First-principles data

baddeleyite (ZrO2), vanadium dopant on a Zr site, charge -2, spin 3/2, about C1 symmetry, nucleus: O with 2 Zr at 2.00 to 2.03 Å and 1 V at 2.09 Å, 2.09 Å from the atom with the most spin
functional: r2SCAN on HSE06 geometries
quadrupole coupling eQVzz/h of ¹⁷O: -0.46 MHz
net spin on the atom (in its Voronoi cell): 0.033 electrons

α-Al2O3 (space group R-3c), Si on Al's site next to Zr on Al's site, charge +1, spin 1/2, about C1 symmetry, nucleus: O with 4 Al at 1.89 to 1.99 Å, 3.05 Å from the atom with the most spin
functional: r2SCAN on HSE06 geometries
remark: this charge is never the stable one
quadrupole coupling eQVzz/h of ¹⁷O: 2.37 MHz
net spin on the atom (in its Voronoi cell): 0.013 electrons

monoclinic HfO2 (space group P21/c), N on O's site next to Zr on Hf's site, charge +2, spin 1/2, on the O site with 3 Hf at a mean 2.08 Å, about C1 symmetry, nucleus: O with 1 Zr at 2.07 Å and 2 Hf at 2.08 to 2.15 Å, 2.62 Å from the atom with the most spin
functional: r2SCAN on HSE06 geometries
quadrupole coupling eQVzz/h of ¹⁷O: 0.59 MHz
net spin on the atom (in its Voronoi cell): 0.035 electrons

HfZrO4 (space group Pc), Sc-Sc pair (Sc_Hf–Sc_Hf), polar orthorhombic phase, Hf and Zr in alternate (001) planes, charge -1, spin 1/2, about C1 symmetry, nucleus: O with 1 Hf at 2.02 Å, 1 Zr at 2.12 Å and 1 Sc at 2.16 Å, 2.68 Å from the atom with the most spin
functional: HSE
remark: this charge is never the stable one; the sign means little, as η is near 1
quadrupole coupling eQVzz/h of ¹⁷O: 0.92 MHz
field-gradient asymmetry η: 0.97

monoclinic Ga2O3, Ir dopant on a Ga site (Ir_Ga), charge +2, spin 1, on the Ga site with 6 O at a mean 2.00 Å, about Cs symmetry, nucleus: O with 1 Ir at 1.91 Å and 2 Ga at 1.92 Å, 1.91 Å from the atom with the most spin
functional: r2SCAN on HSE06 geometries
quadrupole coupling eQVzz/h of ¹⁷O: 5.04 MHz
net spin on the atom (in its Voronoi cell): 0.211 electrons